1. amorphous InGaZnO4 (cooled at 270 K/ps), In atom (bonded to 5 O at 2.07 to 2.33 Å) (the lower in coupling of 2 such), defect-free, quenched sample 4: HSE06 on r2SCAN geometries (remark: such values missed their lab check, which had only other elements; a learned potential made the glass) ¹¹⁵In quadrupolar coupling constant C_Q 158 MHz